a-InGaZnO4 (cooling rate 3 K/ps), Ga atom (bonded to 4 O; 2.99 Å from the defect) at an O vacancy holding one H (charge -1; as H on metal; the missing O was bonded to 2 In and 1 Zn; nearest metals In at 1.8 Å, In at 1.8 Å, Zn at 2.0 Å, Ga at 3.0 Å and Ga at 3.4 Å)
functional: r²SCAN
remark: such values missed their lab check; a learned potential made the glass; metals trap two of the electrons, and in HSE06 such forms are almost never as stable as charge +1; the sign means little, as η is near 1
quadrupole coupling C_Q of ⁷¹Ga: 17.0 MHz
field-gradient asymmetry η: 0.92